We ran r2SCAN ΔSCF on r2SCAN+rVV10 geometries on a surface In atom (bonded to 4 O; 4.3 Å below the adsorbate-free surface's top heavy atom) beside the adsorbed product of the step O-H* + O-AlMe(OiPr)* → (O)2Al(OiPr)* + CH4 (earlier: AlMe2(OiPr) monomer binds at O-H and loses Me as CH4) on amorphous InGaZnO4 with 6.9 OH per nm² (coverage 0.86 per nm²) (remark: its lab check passed, but had no case like this; one small patch, and a learned potential made the glass; the surface is metastable, as it has a lower form; the product may have lower forms) and found that its ΔE_B(In 3d5/2) relative to the substrate line is -0.11 eV, its In 3d5/2 core-level shift excluding final-state screening, relative to the same line of the substrate is -0.15 eV and its final-state component of the In 3d5/2 CLS (referenced to the substrate line) is 0.04 eV.